Al6Ge2Mn [P-62m] by MACE-MPA-0 (machine-learned potential) → elastic tensor component C44 24.46 GPa, Poisson's ratio νH in the Hill approximation 0.377, polycrystalline P-wave velocity 5.064 km/s, transverse wave speed cT in a polycrystalline solid 2.252 km/s, θD from elastic constants 301.1 K
Ni2Si3Zr [I4/mmm] by MACE-MPA-0 (machine-learned potential) → elastic tensor component C44 93.43 GPa, Poisson's ratio νH in the Hill approximation 0.258, polycrystalline P-wave velocity 6.678 km/s, transverse wave speed cT in a polycrystalline solid 3.812 km/s, θD from elastic constants 518.2 K
CrLiSe2 [R-3m] by PET-OMat-S (machine-learned potential) → elastic tensor component C44 27.99 GPa, Poisson's ratio νH in the Hill approximation 0.228, polycrystalline P-wave velocity 4.410 km/s, transverse wave speed cT in a polycrystalline solid 2.617 km/s, θD from elastic constants 325.6 K
MgPd2Zr [Fm-3m] by PBEsol → elastic tensor component C44 53.48 GPa, Poisson's ratio νH in the Hill approximation 0.366, polycrystalline P-wave velocity 4.841 km/s, transverse wave speed cT in a polycrystalline solid 2.224 km/s, θD from elastic constants 290.4 K
GaHf4N2Ni [P-6m2] by PET-OMat-S (machine-learned potential) → elastic tensor component C44 93.53 GPa, Poisson's ratio νH in the Hill approximation 0.277, polycrystalline P-wave velocity 4.792 km/s, transverse wave speed cT in a polycrystalline solid 2.662 km/s, θD from elastic constants 358.1 K
Fe3NiPt2 [P3m1] by SevenNet-l3i5 (machine-learned potential) → elastic tensor component C44 59.11 GPa, Poisson's ratio νH in the Hill approximation 0.421, polycrystalline P-wave velocity 5.270 km/s, transverse wave speed cT in a polycrystalline solid 1.951 km/s, θD from elastic constants 276.1 K
Sr2Ag2MgO2Se2 [I4/mmm] by PET-OMat-S (machine-learned potential) → elastic tensor component C44 33.55 GPa, Poisson's ratio νH in the Hill approximation 0.261, polycrystalline P-wave velocity 4.436 km/s, transverse wave speed cT in a polycrystalline solid 2.524 km/s, θD from elastic constants 313.6 K
Co4Mn3Sn2 [P-3m1] by PET-OMat-S (machine-learned potential) → elastic tensor component C44 55.45 GPa, Poisson's ratio νH in the Hill approximation 0.304, polycrystalline P-wave velocity 5.119 km/s, transverse wave speed cT in a polycrystalline solid 2.714 km/s, θD from elastic constants 379.3 K
Ag5Zn3 [P4/mmm] by PET-MAD-S 1.6 (machine-learned potential) → elastic tensor component C44 38.43 GPa, Poisson's ratio νH in the Hill approximation 0.355, polycrystalline P-wave velocity 3.575 km/s, transverse wave speed cT in a polycrystalline solid 1.696 km/s, θD from elastic constants 224.7 K
CaAl2Sb2 [R-3m] by PET-OMAD-S (machine-learned potential) → elastic tensor component C44 28.88 GPa, Poisson's ratio νH in the Hill approximation 0.250, polycrystalline P-wave velocity 4.625 km/s, transverse wave speed cT in a polycrystalline solid 2.671 km/s, θD from elastic constants 291.4 K
GaPd4Pt4 [I4/mmm], on the lattice of Pt4Ni4Ga by MACE-MPA-0 (machine-learned potential) → elastic tensor component C44 162.5 GPa, Poisson's ratio νH in the Hill approximation 0.381, polycrystalline P-wave velocity 5.574 km/s, transverse wave speed cT in a polycrystalline solid 2.446 km/s, θD from elastic constants 345.9 K
Ga2O6Sr3 [I4/mmm] by MACE-MPA-0 (machine-learned potential) → elastic tensor component C44 54.53 GPa, Poisson's ratio νH in the Hill approximation 0.295